When the Ag_Si defect (site 1 of 3) in open-framework Si (Si24) (Ag doping level: 2.78%) is calculated with SCC-DFTB (tight binding) (remark: doubtful), the net μ_spin per cell is 0.294 μB and the largest on-site spin moment is 0.076 μB.